Calculated properties

formula	symmetry	case	method	remark	result
Ta	P4$_{2}$/mnm, no. 136	iridium interstitial defect	r²SCAN	-	Bader charge on Ir -2.10 e; magnetic moment on the Ir atom 0 μB; Ω$_{rel}$ 20.1 Å^3; nearest Ir–Ta separation 2.35 Å
bare Ir(111)	-	surface Ir atom (bonded to 9 Ir, and to C of the adsorbate; 0.1 Å above the adsorbate-free surface's top heavy atom) beside the adsorbed product of the step Cu(acac)2 → Cu(acac)* + acac*, coverage 0.98 per nm²	r²SCAN on r²SCAN+rVV10 geometries	the product may have lower forms	net Bader charge of the iridium atom in the ground state 0.04 e; Bader charge on Ir in the core-hole state, including the charge of the hole -0.12 e
Ir interstitial in a-GeO$_{2}$	-	for q = 0, averaged over cells with only the lowest-energy site of each counted	r²SCAN	a learned potential made the glass	Bader charge on the Ir atom 0.54 e; N↑ − N↓ 1 μB
CMo	P$\bar{6}$m2, no. 187	additional atom of iridium, having replaced one C by kick-out, that C pushed off its site	r²SCAN	-	Bader charge on Ir -0.51 e; magnetic moment on the Ir atom 0 μB; Ω$_{rel}$ 20.2 Å^3; nearest Ir–C separation 2.07 Å; nearest Ir–Mo separation 2.29 Å
extra Ir atom in amorphous SiO$_{2}$ with one OH group per six Si	-	for q = +3, averaged over cells with only the lowest-energy site of each counted	r²SCAN	the glass is a bond-switching model	Bader charge on the Ir atom 1.53 e; N↑ − N↓ 0.0 μB
AlN$_{2}$Ti	I4$_{1}$/amd, no. 141	iridium interstitial defect, alloy with an ordered atomic arrangement	r²SCAN	-	Bader charge on Ir -0.88 e; magnetic moment on the Ir atom 0 μB; Ω$_{rel}$ 28.7 Å^3; nearest Ir–N separation 1.96 Å; nearest Ir–Al separation 2.18 Å; nearest Ir–Ti separation 2.39 Å
AsGa	-	substitutional iridium impurity at the gallium site, charge +2, atom: Ir with 4 As at 2.37 to 2.38 Å, part of the defect	r²SCAN	-	net Bader charge on Ir in the ground state -0.27 e
W	Im-3m	Ir on W's site	r²SCAN	-	Bader charge on Ir -1.32 e; magnetic moment on the Ir atom 0 μB; Ω$_{rel}$ -1.2 Å^3; nearest Ir–W separation 2.77 Å
CZr	Fm$\bar{3}$m, no. 225	vacancy-assisted iridium migration, substituting for C, as a complex with a vacant C site	r²SCAN	-	QTAIM (Bader) net atomic charge of Ir at the saddle point -1.33 e; magnetic moment of Ir at the transition state 0 μB; relaxation volume ΔV$_{rel}$ at the transition state 23.2 Å^3; d$_{min}$(Ir-C) at the TS 2.04 Å; d$_{min}$(Ir-Zr) at the TS 2.50 Å
N$_{3}$Nb$_{4}$	I4/mmm, no. 139	substitutional iridium impurity at the nitrogen site, lowest-energy inequivalent site	r²SCAN	-	Bader charge on Ir -1.68 e; magnetic moment on the Ir atom 0 μB; Ω$_{rel}$ 16.2 Å^3; nearest Ir–Nb separation 2.40 Å; nearest Ir–N separation 3.12 Å
an extra Ir atom in borosilicate glass with four B to 15 Si	-	charge +1, mean over cells' lowest sites	r²SCAN	the glass is a bond-switching model	Bader charge on the Ir atom 0.60 e; N↑ − N↓ 0.0 μB
MoN	Pnma, no. 62	interstitial iridium ($\mathrm{Ir_{i}}$) diffusion, b < c < a	r²SCAN	-	QTAIM (Bader) net atomic charge of Ir at the saddle point -0.18 e; magnetic moment of Ir at the transition state 0 μB; relaxation volume ΔV$_{rel}$ at the transition state 25.0 Å^3; d$_{min}$(Ir-N) at the TS 1.83 Å; d$_{min}$(Ir-Mo) at the TS 2.26 Å
Ir interstitial in a-HfAl$_{2}$O$_{5}$	-	for q = +3, averaged over cells with only the lowest-energy site of each counted	r²SCAN	a learned potential made the glass	Bader charge on the Ir atom 1.31 e; N↑ − N↓ 0.0 μB
Ir interstitial in a-TiSi$_{2}$O$_{6}$	-	for q = +2, averaged over cells with only the lowest-energy site of each counted	r²SCAN	a learned potential made the glass	Bader charge on the Ir atom 1.04 e; N↑ − N↓ 1 μB
CW	P$\bar{6}$m2, no. 187	interstitial iridium ($\mathrm{Ir_{i}}$) diffusion	r²SCAN	-	Bader charge of Ir in the lowest-energy configuration -0.62 e; m_Ir, lowest-energy state 0 μB; relaxation volume in the lowest-energy state 24.3 Å^3; nearest iridium-carbon separation in the lowest-energy state 1.88 Å; nearest iridium-tungsten separation in the lowest-energy state 2.35 Å
Ir interstitial in a-Al$_{2}$SiO$_{5}$	-	charge state 0, averaged over cells	r²SCAN	a learned potential made the glass	Bader charge of Ir at the transition state of migration -0.20 e; total magnetization at the diffusion saddle point 1 μB; distance from Ir to its nearest atom at the transition state of migration 2.03 Å; host strain energy at the saddle point of the hop 3.29 eV